Calculations on Cu on In's site in Cu2In2Se3S in C2 (in the growth that favours it most) with r²SCAN with HSE06 band edges (remark: further charges may be stable) yield an E_form at the VBM (q = -1) of 1.43 eV and an E_form at the VBM (q = -2) of 1.93 eV.

Calculations on Al_Zr in scheelite-type ZrSiO4 with HSE06 hybrid DFT (remark: further charges may be stable) yield a (+/-) thermodynamic transition level above the valence band edge of 0.93 eV and a (+/-) thermodynamic transition level below the conduction band edge of 5.05 eV.

With DD-RSH-CAM, we obtain for H_i in Lu2ZrO5 in Cmcm (remark: further charges may be stable) a (+/-) thermodynamic transition level above the valence band edge of 5.30 eV and a (+/-) thermodynamic transition level below the conduction band edge of 2.06 eV.

Calculations on V_O in BiAuO3 in Pnma (on the 8d position, fractional coordinates 0.12, 0.55, 0.69) with DD-RSH-CAM (remark: further charges may be stable) yield a (+/0) thermodynamic transition level above the valence band edge of 1.34 eV and a donor ionization energy (+/0) of 1.13 eV.